{"formula": "MoMnB2", "sg": "Amm2", "xc": "r2SCAN", "V/N [Å³ per atom]": 10}
{"formula": "GeRuTe", "sg": "P21/c", "xc": "r2SCAN", "net spin moment [μB per atom]": 0.0}
{"formula": "Li5Al3Si2P2", "sg": "P-4m2", "xc": "DD-r²SCANH", "calculated energy band gap [eV]": 1.1}
{"formula": "TiSnO4", "sg": "P2/c", "xc": "r²SCAN, of the electrons alone, at long wavelengths", "n": 2.297, "refractive index anisotropy (Δn)": 0.087}
{"formula": "Ca2YO3", "sg": "C2/m", "xc": "r2SCAN", "lowest principal plasma energy [eV]": 4.52, "integrated solar absorptance A_sol of an optically flat surface [%]": 33, "quasi-static Q_LSPR (−ε_1/ε_2) at 633 nm": 2.64, "R at 633 nm [%]": 73, "visible light transmittance of a film 10 nm thick [%]": 92, "polarised reflectance contrast ΔR at 633 nm [points]": 20}
{"formula": "AcTaO4", "sg": "Cmc21", "xc": "r²SCAN, of the electrons alone, at long wavelengths", "n": 2.128, "refractive index anisotropy (Δn)": 0.067}
{"formula": "LiLaWH9", "sg": "P-6m2", "xc": "PBEsol", "net spin moment [μB per atom]": 0.0}
{"formula": "Ba2CrSe2Br2", "sg": "I4/mmm", "xc": "r²SCAN+rVV10", "net spin moment [μB per atom]": 0.0}
{"formula": "HgSbF3", "sg": "R3m", "xc": "HSE06 with spin-orbit coupling", "fraction of the CBM spin texture along a single axis (HSE06) [%]": 100, "conduction-band-edge spin splitting calculated with HSE06 [meV]": 54, "bandgap calculated using HSE06 with SOC [eV]": 3.39, "VB-edge spin splitting Δ_v from HSE06 [meV]": 0.000, "CBM Rashba splitting coefficient calculated with HSE06 [eV Å]": 0.62, "HSE06 Rashba coefficient α_R at the VBM [eV Å]": 0.01}
{"formula": "CaSiB", "sg": "Immm", "xc": "r2SCAN", "net spin moment [μB per atom]": 0.0}
{"formula": "CsSbO2", "sg": "Pma2", "xc": "DD-r²SCANH with spin-orbit coupling", "calculated energy band gap [eV]": 4.0}
{"formula": "Cd5Se4I2", "sg": "P-4m2", "xc": "HSE06 with spin-orbit coupling", "offset of the lowest direct bandgap above the fundamental bandgap (HSE06 hybrid functional with spin–orbit interaction) [eV]": 0.00, "decrease in the HSE06 bandgap on including SOC [eV]": 0.22}
{"formula": "TlI3", "sg": "C2/m", "xc": "r²SCAN+rVV10", "ρ [g/cm^3]": 5.80, "energy above the convex hull of competing phases [meV atom⁻¹]": 43, "cohesive energy per atom [eV per atom]": 2.02}
{"formula": "LuCoC", "sg": "P42/mmc", "xc": "r²SCAN+rVV10", "V/N [Å³ per atom]": 14}
{"formula": "α-AlAsO4", "xc": "HSE06", "calculated smallest direct gap [eV]": 6.35}
{"formula": "SrCaTi2O6", "sg": "R3", "xc": "r²SCAN, under hydrostatic pressure", "bulk modulus from hydrostatic compression [GPa]": 145}
{"formula": "LiGeBO4", "sg": "P63", "xc": "r²SCAN+rVV10", "min ω_opt(Γ) [cm^-1]": 68, "frequency of the highest optical mode at the Γ point (LO–TO splitting included) [cm^-1]": 1170}
{"formula": "TiPd3In2", "sg": "P-3m1", "xc": "r2SCAN", "integrated solar absorptance A_sol of an optically flat surface [%]": 43, "quasi-static Q_LSPR (−ε_1/ε_2) at 633 nm": 0.37, "R at 633 nm [%]": 65, "visible light transmittance of a film 10 nm thick [%]": 27, "polarised reflectance contrast ΔR at 633 nm [points]": 7, "ratio of the two largest principal plasma energies (smaller/larger)": 0.77}
{"formula": "RbSnIBr2", "sg": "P4/mbm", "xc": "r²SCAN+rVV10", "ρ [g/cm^3]": 4.22, "energy above the convex hull of competing phases [meV atom⁻¹]": 34, "cohesive energy per atom [eV per atom]": 2.94}
{"formula": "RhPtSn", "sg": "Pnma", "xc": "r2SCAN", "formation energy [eV per atom]": -0.4}
{"formula": "Li3SbS3", "sg": "R3m", "xc": "r²SCAN+rVV10", "formation energy [eV per atom]": -1.1}
{"formula": "Ge2As2Te5", "sg": "P-3m1", "xc": "r²SCAN+D4", "formation energy [eV per atom]": 0.0}
{"formula": "ferroelectric NaNO2", "xc": "r2SCAN", "ρ [g/cm^3]": 2.23, "cohesive energy per atom [eV per atom]": 3.80, "expt.": "density = 2.1 g/cm³ (300 K)"}
{"formula": "NaSbO2", "sg": "P21", "xc": "r2SCAN", "formation energy [eV per atom]": -1.6}
{"formula": "PbBiO2Br", "sg": "Cmcm", "xc": "HSE06", "formation energy [eV per atom]": -1.2}
{"formula": "PdAg2Au", "sg": "P4/mmm", "xc": "PBE", "V/N [Å³ per atom]": 17}
{"formula": "MgBeBr4", "sg": "Cmcm", "xc": "r2SCAN", "high-frequency dielectric constant": 3.36, "min. optical phonon freq. [cm^-1]": 57, "frequency of the highest optical mode at the Γ point (LO–TO splitting included) [cm^-1]": 617, "total hyperbolic bandwidth [cm^-1]": 263}
{"formula": "CuAu-I GaAlAs2", "xc": "optB86b-vdW", "V/N [Å³ per atom]": 23}
{"formula": "SnSO4", "sg": "Pnma", "xc": "HSE06", "high-frequency dielectric constant": 2.87, "min ω_opt(Γ) [cm^-1]": -42, "frequency of the highest optical mode at the Γ point (LO–TO splitting included) [cm^-1]": 1273}
{"formula": "AgNO3", "sg": "R3c", "xc": "DD-RSH-CAM with spin-orbit coupling", "calculated difference between the lowest direct and fundamental band gaps (E_dir − E_g) in DD-RSH-CAM [eV]": 0.19}
{"formula": "YRhH3", "sg": "Pm-3m", "xc": "r2SCAN", "net spin moment [μB per atom]": 0.0}
{"formula": "Ca3Ni2N3", "sg": "I4/mmm", "xc": "r2SCAN", "calculated energy band gap [eV]": 0.0}